Simulation summary

We ran r2SCAN meta-GGA on interstitial chlorine (Clᵢ) in hexagonal Hf (No. 194) (Cl at its preferred site, with 6 Hf in its coordination shell) and found that its shortest Cl-Hf distance is 2.43 Å and its distance of Cl from the nearest ideal Hf site is 2.23 Å.